Simulation summary

r²SCAN+rVV10 run on (101) face of α-cristobalite (SiO2) bearing 4.9 single silanols (≡Si–OH) per square nanometre, reaction O-H* + Ti(NEtMe)4 → O-Ti(NEtMe)3* + HNEtMe (first ligand exchange), simulation box cross-sectional area: 1.63 nm2 finished: change in the cell's outward dipole (after the step, with any gaseous product gone, from the surface before the step) = 0.78 e Å